Q: What does GGA-PBEsol give for silver incorporated on the zinc sublattice in sphalerite (ZnS) (25% Ag) (remark: doubtful)?
A: The total magnetic moment per cell is 0.311 Bohr magnetons and the largest local spin magnetic moment μ_spin is 0.079 Bohr magnetons.

Q: What does r2SCAN+rVV10 give for Si substituting for B (site 3 of 4) in GaAlB4N6 (P3m1) (6.25% Si)?
A: The total magnetic moment per cell is 1 Bohr magnetons and the largest local spin magnetic moment μ_spin is 0.089 Bohr magnetons.

Task: estimate the vdW-DF-cx result for lead incorporated on the gallium sublattice (site 1 of 2) in InGa₂Al₃As₆ (Pm) (1 in 4) (remark: doubtful).
Answer: total magnetic moment per cell 0.000 Bohr magnetons and largest local spin magnetic moment μ_spin 0.000 Bohr magnetons

Q: What does WC give for nitrogen incorporated on the oxygen sublattice in alpha-quartz SiO₂ (P3₂21) (5.56% N)?
A: The total magnetic moment per cell is 1 Bohr magnetons and the largest local spin magnetic moment μ_spin is 0.291 Bohr magnetons.

Q: What does PBE+rVV10L give for Si substituting for Al (site 2 of 2) in Ga6Al2TeSe7 (P3m1) (16.7% Si) (remark: doubtful)?
A: The total magnetic moment per cell is 0.493 Bohr magnetons and the largest local spin magnetic moment μ_spin is 0.067 Bohr magnetons.

Task: estimate the r²SCAN result for fluorine incorporated on the oxygen sublattice (next to 2 Ti) in Pb₂ZrTiO₆ (Pmm2) (1 in 24) (remark: doubtful).
Answer: total magnetic moment per cell 0.964 Bohr magnetons

Q: What does r²SCAN give for cobalt incorporated on the chromium sublattice in CuCrO₂ (C2/m) (1 in 8)?
A: The total magnetic moment per cell is 3 Bohr magnetons and the largest local spin magnetic moment μ_spin is 2.813 Bohr magnetons.

Task: estimate the PBE+U result for cadmium incorporated on the yttrium sublattice in zircon-type YVO₄ (25% Cd) (remark: doubtful).
Answer: total magnetic moment per cell 0.995 Bohr magnetons

Q: What does GGA-PBEsol give for In substituting for Ti in tetragonal SrTiO3 (I4/mcm) (1 in 8) (remark: doubtful)?
A: The total magnetic moment per cell is 0.412 Bohr magnetons and the largest local spin magnetic moment μ_spin is 0.024 Bohr magnetons.

Q: What does TPSS give for cadmium incorporated on the indium sublattice (site 1 of 3) in Sc₅In₃N₈ (Cm) (1 in 6) (remark: doubtful)?
A: The total magnetic moment per cell is 0.413 Bohr magnetons and the largest local spin magnetic moment μ_spin is 0.058 Bohr magnetons.

Q: What does r2SCAN+D4 give for iodine incorporated on the selenium sublattice in antifluorite Li₂Se (1 in 16) (remark: doubtful)?
A: The total magnetic moment per cell is 0.111 Bohr magnetons and the largest local spin magnetic moment μ_spin is 0.001 Bohr magnetons.

Q: What does LDA give for a neutral vacant magnesium site (site 2 of 2) in Mg₃CdF₈ (P2/m) (24-atom cell)?
A: The total magnetic moment per cell is 2 Bohr magnetons and the largest local spin magnetic moment μ_spin is 0.356 Bohr magnetons.

Q: What does HSEsol give for a neutral vacant zinc site in CdZnS₂ (P3m1) (36-atom cell) (remark: doubtful)?
A: The total magnetic moment per cell is 2 Bohr magnetons.

Task: estimate the LDA result for a neutral vacant silicon site (site 2 of 2) in GeSi₅N₈ (I4̄) (28-atom cell).
Answer: total magnetic moment per cell 4 Bohr magnetons and largest local spin magnetic moment μ_spin 0.541 Bohr magnetons

Q: What does GGA-PBE give for a neutral Te-on-Cd antisite in MgCd2STe2 (I-4m2) (30-atom cell)?
A: The total magnetic moment per cell is 2 Bohr magnetons and the largest local spin magnetic moment μ_spin is 0.477 Bohr magnetons.

Task: estimate the r2SCAN+D4 result for a neutral Na vacancy in hexagonal Na3Bi (P63/mmc) (24-atom cell) (remark: doubtful: the moment doesn't fit the electron count, so bands are partly filled on this k-mesh).
Answer: total magnetic moment per cell 0.840 Bohr magnetons and largest local spin magnetic moment μ_spin 0.101 Bohr magnetons

Q: What does GGA-PBEsol give for a neutral vacant phosphorus site in KNiPS₄ (P4₂/mnm) (28-atom cell)?
A: The total magnetic moment per cell is 1.001 Bohr magnetons and the largest local spin magnetic moment μ_spin is 0.342 Bohr magnetons.

Task: estimate the r²SCAN result for a neutral B vacancy in cristobalite-type BAsO4 (I-4) (30-atom cell).
Answer: total magnetic moment per cell 1 Bohr magnetons and largest local spin magnetic moment μ_spin 0.414 Bohr magnetons

Q: What does r²SCAN give for a neutral gallium self-interstitial in GaAl₅N₆ (Cm) (36-atom cell) (remark: doubtful)?
A: The total magnetic moment per cell is 1 Bohr magnetons.

Task: estimate the r²SCAN result for a neutral nitrogen self-interstitial in cubic Hf₃N₄ (28-atom cell).
Answer: total magnetic moment per cell 1 Bohr magnetons and largest local spin magnetic moment μ_spin 0.244 Bohr magnetons

Q: What does GGA-PBE give for gallium incorporated on the silicon sublattice (site 1 of 2) in HfZrSi₂O₈ (I4̄) (1 in 4) (remark: doubtful)?
A: The total magnetic moment per cell is 0.999 Bohr magnetons.

Task: estimate the GGA-PBEsol result for a neutral vacant oxygen site in CoAl₂O₄ (Fd3̄m) (56-atom cell).
Answer: total magnetic moment per cell 0.000 Bohr magnetons and largest local spin magnetic moment μ_spin 2.308 Bohr magnetons

Q: What does GGA-PBEsol give for a neutral vacant antimony site (next to 4 Ga) in Ga₂AlSb₃ (I4̄m2) (under -1% of biaxial strain in the (001) plane, 30-atom cell) (remark: doubtful)?
A: The total magnetic moment per cell is 0.124 Bohr magnetons and the largest local spin magnetic moment μ_spin is 0.007 Bohr magnetons.

Task: estimate the WC result for neutral antisite boron on the phosphorus sublattice in B₂NP (R3m) (52-atom cell) (remark: doubtful).
Answer: total magnetic moment per cell 0.015 Bohr magnetons